* RaMo2TeO9 [P2_1]: r²SCAN volume 14.5 Å³ per atom
* (110) Nd2Al3Si surface [Pmm2]: r²SCAN surface energy 1.24 J/m²
* Ca2BiO2(AsO4) [Cmc2_1]: HSE06 calculated least direct gap 4.58 eV, calculated band gap with spin-orbit coupling 4.15 eV
* Ba8P5H [I-4]: r2SCAN+rVV10 volume 32.5 Å³ per atom
* V2MnGa [Immm], no spin: r²SCAN volume 12.6 Å³ per atom
* Ni2RhP [I-42m]: r²SCAN magnetic moment 0.00 μB per atom
* NbGaGe [Fdd2]: r²SCAN density 8.00 g/cm³, energy above competing phases 26 meV/atom, cohesive energy 4.72 eV/atom, states at Fermi level 0.30 per eV per atom
* TaTc [Pm-3m], (221) surface: r²SCAN work function 4.06 eV
* BaPbMnS4 [Fdd2]: r2SCANh band gap by r2SCANh 1.81 eV, excess of the least direct gap over the band gap by r2SCANh 0.00 eV
* Mg2NbN3 [C2/m]: r²SCAN volume 10.4 Å³ per atom
* Cd4OS3 [Pmn21]: r2SCAN+rVV10 volume 22.4 Å³ per atom
* (31-3) Fe13Co2 surface [C2/m]: r²SCAN surface energy 2.57 J/m²
* (0001) ilmenite magnesium metastannate surface: r²SCAN surface energy 1.06 J/m²
* chalcopyrite silver gallium ditelluride: r²SCAN formation energy -0.34 eV per atom; vs experimental value: formation enthalpy -119.6 kJ/mol (298 K, EMF)
* Cu2BeGeS4 [I-42m]: r²SCAN volume 17.1 Å³ per atom
* Bi2Sn2Te5 [P-3m1]: r2SCAN+rVV10 bulk modulus 34 GPa
* Li4P2O7 (tetralithium diphosphate) [P-1]: r²SCAN density 2.37 g/cm³, energy above competing phases -4 meV/atom, cohesive energy 5.08 eV/atom
* γ-germanium(II) telluride [Pnma], no spin: r2SCAN+rVV10 density 6.20 g/cm³, cohesive energy 3.29 eV/atom; vs experimental value: GeTe (R3m): density 6.14 g/cm³, cohesive energy 589 kJ/mol (heats of formation)
* BaV3O8 [Cm]: r²SCAN (remark: the magnetic order is undecided) largest atomic moment 0.60 μB, magnetisation 0.08 T, lead of parallel spins over the best other order 0.0 meV per magnetic atom
* Mn2Co3Si [Cmmm]: r²SCAN shear modulus 124 GPa, Young's modulus 310 GPa
* Ca8Bi4H2O [I4/mmm]: r2SCAN+rVV10 magnetic moment 0.00 μB per atom
* chalcopyrite zinc silicon diphosphide [I-42d]: r2SCAN+rVV10 volume 18.8 Å³ per atom
* CuAl2AsSe2 [I-4m2]: r²SCAN density 4.40 g/cm³, energy above competing phases 13 meV/atom, cohesive energy 3.87 eV/atom
* Ti3TaN [Pm-3m]: r²SCAN magnetic moment 0.00 μB per atom
* Co2P3O10 [P-1]: r2SCAN+U+rVV10 formation energy -2.03 eV per atom
* ordered Hf0.5Ti0.5NiH3 [Amm2]: r²SCAN magnetic moment 0.00 μB per atom
* (331) CaGdHg2 surface [Fm-3m]: r2SCAN+rVV10 surface energy 1.04 J/m²
* ThCoGa4 [Cmcm]: r²SCAN magnetic moment 0.00 μB per atom
* (001) TaW3 surface [Immm]: r²SCAN surface energy 3.37 J/m²
* NaAgS5 [P2/c]: the RPA on a reaction (on r2SCAN's orbitals) energy to give off solid S by the RPA -0.11 eV per S atom
* HgAs2 [P-3m1]: r²SCAN formation energy 0.01 eV per atom
* TbCrSe3 [Pnma]: r2SCAN+rVV10 (remark: 4f moments left out) magnetic moment 0.00 μB per atom